Computed values

Q: What does HSE06 give for W substituting for Hf (WHf) in HfO₂ in Pca2₁, #29 (charge -2, spin 1, about C1 symmetry, nucleus: Hf with 7 O at 2.05 to 2.24 Å, 3.39 Å from the atom with the most spin) (remark: hardly checked against measurements for such a metal; this charge is never the stable one; the electron may be partly the host's own; the isotropic part lacks core polarization)?
A: The Hf-177 isotropic HFCC is 13.6 MHz and the ¹⁷⁷Hf anisotropic hyperfine parameter b (A∥ = a + 2b) is -0.35 MHz.